First-principles data

Task: estimate the r2SCAN result for Sc3FeC4 [Immm].
Answer: magnetic moment per atom 0.06 μB/atom

Q: What does r2SCAN give for ScSe2 [C2/m]?
A: The magnetic moment per atom is 0.00 μB/atom.

Task: estimate the r2SCAN result for BaSb [P-62m].
Answer: magnetic moment per atom 0.00 μB/atom

Q: What does r2SCAN give for Li8Mg [I4/mmm]?
A: The magnetic moment per atom is 0.00 μB/atom.

Task: estimate the r2SCAN result for La2NF [R-3m].
Answer: magnetic moment per atom 0.00 μB/atom

Q: What does r2SCAN give for Y2AgAl3 [Cm]?
A: The magnetic moment per atom is 0.09 μB/atom.

Task: estimate the r2SCAN result for CaAgGa [Pnma].
Answer: magnetic moment per atom 0.00 μB/atom

Q: What does r2SCAN give for SrLa8Co4 [I4/m]?
A: The magnetic moment per atom is 0.00 μB/atom.

Task: estimate the r2SCAN result for Ca4IrO6 [R-3c] (remark: the magnetic order is undecided).
Answer: magnetic moment per atom 0.09 μB/atom

Task: estimate the HSE06 result for Zn2AuAlS4 [I-42m].
Answer: magnetic moment per atom 0.00 μB/atom

Q: What does HSE06+D3 give for Bi2Si3O9 [P63/m]?
A: The magnetic moment per atom is 0.00 μB/atom.

Q: What does PBEsol give for Sc8C3OS4 [R-3m]?
A: The magnetic moment per atom is 0.00 μB/atom.